{"formula": "perovskite lanthanum rhodium oxide(010)", "case": "outermost layer a half-occupied layer of Rh, subsurface O, from the bulk band edges", "xc": "r2SCAN meta-GGA", "ionization energy [eV]": 5.81}
{"formula": "orthorhombic Sr3GeO(100)", "sg": "Pnma, no. 62", "case": "outermost layer 2 Sr, subsurface Ge, from the bulk band edges", "xc": "HSE06 hybrid DFT", "ionization energy [eV]": 1.75}
{"formula": "hexagonal tungsten bronze-type aluminium trifluoride(110)", "case": "outermost layer a half-occupied layer of Al2F2, subsurface 4 F, from the bulk band edges", "xc": "HSE06 hybrid DFT", "ionization energy [eV]": 12.91}
{"formula": "cubic ordered Ga0.875Al0.125Sb(110)", "sg": "F-43m, no. 216", "case": "outermost layer Ga3AlSb4, subsurface Ga4Sb4, from the bulk band edges", "xc": "r2SCAN+rVV10", "ionization energy [eV]": 4.71}
{"formula": "monoclinic Sr5Si2N6(110)", "sg": "C2/c, no. 15", "case": "outermost layer N, subsurface Sr, from the bulk band edges", "xc": "HSE06 hybrid DFT", "ionization energy [eV]": 2.66}
{"formula": "trigonal ordered ZnSe0.5S0.5(10-10)", "sg": "P3m1, no. 156", "case": "outermost layer ZnS, subsurface ZnSe, from the bulk band edges", "xc": "HSE06 hybrid DFT", "ionization energy [eV]": 6.24}
{"formula": "wollastonite (monocalcium silicate)", "sg": "P-1, no. 2", "case": "(001) facet, outermost layer O, subsurface Ca and SiO, from the bulk band edges", "xc": "r2SCAN meta-GGA", "ionization energy [eV]": 6.52}
{"formula": "InSbS4", "sg": "P2/m", "case": "(011) surface, ending in half a plane of Sb over 2 S, from the bulk band edges", "xc": "r2SCAN+rVV10", "ionization energy [eV]": 5.84}
{"formula": "triclinic C14H18Cu2N2O14(010)", "sg": "P-1, no. 2", "case": "outermost layer a half-occupied layer of H, subsurface HO (out of HO2N), CuO (out of CuCHO), O, HO, O (out of HO) and 2 C, from the bulk band edges", "xc": "r2SCAN+rVV10", "ionization energy [eV]": 6.40}
{"formula": "kesterite ZnAg2GeS4(112)", "case": "outermost layer S, subsurface Ag2ZnGe, from the bulk band edges", "xc": "HSE06 hybrid DFT", "ionization energy [eV]": 7.53}
{"formula": "LiPrO2", "sg": "P21/c", "case": "(102) surface, ending in PrO over O, from the bulk band edges", "xc": "HSE06 hybrid DFT", "remark": "4f levels left out", "ionization energy [eV]": 5.03}
{"formula": "triclinic Nb2Bi4O11(010)", "sg": "P-1, no. 2", "case": "outermost layer BiO, subsurface O, from the bulk band edges", "xc": "HSE06 hybrid DFT", "ionization energy [eV]": 6.20}